Computed values

According to r2SCAN, an O atom (bonded to 1 In and 2 Ga; 3.11 Å from the defect) (the higher in shift of 2 such) at an O vacancy (charge 0; the missing O was bonded to 2 In and 1 Ga; nearest metals In at 2.4 Å, In at 2.5 Å, Ga at 3.1 Å, Ga at 3.4 Å and In at 3.5 Å) in reduced-density amorphous InGaZnO4 (ρ = 5.24 g cm⁻³) (remark: not checked against measurements; a learned potential made the glass; with the core hole its sign may differ) has an initial-state contribution to the O 1s binding energy shift from the average over O atoms in the defect-free film of -0.02 eV and an initial-state contribution to the O 1s binding energy shift, referenced to the same atom with no defect present of -0.12 eV.
According to r2SCAN, an O atom (bonded to 2 Ga and 2 Zn; 3.50 Å from the defect) at an O vacancy (charge 0; the missing O was bonded to 1 In, 1 Ga and 1 Zn; nearest metals Ga at 1.5 Å, Zn at 1.6 Å, In at 2.2 Å, Zn at 3.3 Å and Zn at 3.4 Å) in a-In–Ga–Zn–O with cation ratio In:Ga:Zn = 2:1:2 (remark: not checked against measurements; a learned potential made the glass; with the core hole its sign may differ) has an initial-state contribution to the O 1s binding energy shift from the average over O atoms in the defect-free film of 0.45 eV and an initial-state contribution to the O 1s binding energy shift, referenced to the same atom with no defect present of 0.01 eV.
At the r2SCAN level, an O atom (bonded to 2 In and 2 Zn; 2.97 Å from the defect) at an O vacancy (charge +2; the missing O was bonded to 3 In; nearest metals In at 2.3 Å, In at 2.6 Å, In at 2.6 Å, Zn at 2.9 Å and In at 2.9 Å) in amorphous In-Ga-Zn oxide (In:Ga:Zn = 5:1:3) (remark: not checked against measurements; a learned potential made the glass; without the cell's charged background, about 0.2 eV higher per unit of positive charge; with the core hole its sign may differ) shows an initial-state contribution to the O 1s binding energy shift from the average over O atoms in the defect-free film of 0.43 eV and an initial-state contribution to the O 1s binding energy shift, referenced to the same atom with no defect present of 0.40 eV.
At the r2SCAN level, an O atom (bonded to 1 Ga and 3 Zn; 3.22 Å from the defect) at an O vacancy (charge 0; the missing O was bonded to 1 In, 1 Ga and 1 Zn; nearest metals Ga at 1.5 Å, Zn at 1.6 Å, In at 2.1 Å, In at 3.2 Å and In at 3.4 Å) in a-In–Ga–Zn–O with cation ratio In:Ga:Zn = 4:2:3 (remark: not checked against measurements; a learned potential made the glass; with the core hole its sign may differ) shows an initial-state contribution to the O 1s binding energy shift from the average over O atoms in the defect-free film of 0.29 eV and an initial-state contribution to the O 1s binding energy shift, referenced to the same atom with no defect present of 0.04 eV.